Simulation summary

GGA-PBE run on HfPtSe2Te2, V_{Te}^× (next to 1 Hf and 2 Pt) in a sheet, 36-site supercell (remark: doubtful) finished: E_vac − EF = 4.72 eV